DFT results

| compound | system | functional | remark | integrated IR absorption intensity per cell, polarised along the surface normal [km/mol] |
|---|---|---|---|---|
| bare monoclinic WO3(001) | band of the Mo-Cl stretch of Cl bonded to Mo (mixed with the W-O stretch of O bonded to Mo and W; one mode per cell) at the reacting site after the step MoO2Cl2 → MoO2Cl* + Cl*, 1.1 nm² cell | r2SCAN+rVV10 | not checked against measurements; the product may have lower forms | 6.7 |
| uncovered amorphous InGaZnO4 | band of the antisymmetric C-H stretch of CH3 bonded to Ga (2 modes per cell) at the reacting site after the step AlMe2* → AlMe* + Me* (earlier: AlMe3 monomer dissociates at its bond to Me), A_cell = 1.2 nm² | r2SCAN+rVV10 | not checked against measurements; one small patch, and a learned potential made the glass; the product may have lower forms | 1.4 |